First-principles data

Calculations on S on O's site next to Zr on Hf's site in monoclinic HfO2 (P21/c) (charge -1, spin 1/2, on the O site with 3 Hf at a mean 2.08 Å, about C1 symmetry, nucleus: S with 3 Hf at 2.37 to 3.06 Å, 1 Zr at 2.40 Å and 2 O at 2.68 to 2.70 Å, part of the defect, 2.4 Å from the atom with the most spin) with PBEsol on HSE06 geometries (remark: the isotropic part lacks core polarization) yield an A_iso(³³S) of -3.62 MHz and a uniaxial hyperfine constant (A∥ − a)/2 of sulfur-33 of 0.48 MHz.
Calculations on a complex of sulfur incorporated on the oxygen sublattice and zirconium incorporated on the silicon sublattice (SO–ZrSi) in alpha-quartz silica (charge +3, spin 1/2, about C1 symmetry, nucleus: S with 1 O at 1.58 Å and 1 Si at 2.34 Å, part of the defect and with the most spin) with PBEsol on HSE06 geometries (remark: the isotropic part lacks core polarization) yield an A_iso(³³S) of 22.6 MHz and a uniaxial hyperfine constant (A∥ − a)/2 of sulfur-33 of 73.4 MHz.
Calculations on a complex of lithium incorporated on the gallium sublattice and sulfur incorporated on the nitrogen sublattice (LiGa–SN) in GaN (gallium nitride) (charge +1, spin 1, about Cs symmetry, nucleus: S with 3 Ga at 2.26 to 2.29 Å and 1 Li at 2.29 Å, part of the defect, 3.13 Å from the atom with the most spin) with HSE06 (remark: the isotropic part lacks core polarization) yield an A_iso(³³S) of 16.1 MHz and a uniaxial hyperfine constant (A∥ − a)/2 of sulfur-33 of 2.99 MHz.
Calculations on a complex of sulfur incorporated on the nitrogen sublattice and titanium incorporated on the aluminum sublattice (SN–TiAl) in AlN (aluminum nitride) (charge 0, spin 1, about C3v symmetry, nucleus: S with 3 Al at 2.20 Å and 1 Ti at 2.35 Å, part of the defect, 2.35 Å from the atom with the most spin) with PBEsol on HSE06 geometries (remark: the isotropic part lacks core polarization) yield an A_iso(³³S) of -8.61 MHz and a uniaxial hyperfine constant (A∥ − a)/2 of sulfur-33 of -0.35 MHz.
Calculations on sulfur incorporated on the oxygen sublattice (SO) in ordered Hf₀.₅Zr₀.₅O₂ (Pc, No. 7) (polar orthorhombic phase, Hf and Zr in alternate (001) planes, charge -1, spin 1/2, on the O site with 1 Hf and 2 Zr at a mean 2.11 Å, about C1 symmetry, nucleus: S with 2 Zr at 2.37 to 2.41 Å, 2 Hf at 2.47 to 3.00 Å and 2 O at 2.62 to 2.72 Å, part of the defect, 2.37 Å from the atom with the most spin) with PBEsol on HSE06 geometries (remark: the isotropic part lacks core polarization) yield an A_iso(³³S) of -2.35 MHz and a uniaxial hyperfine constant (A∥ − a)/2 of sulfur-33 of -0.20 MHz.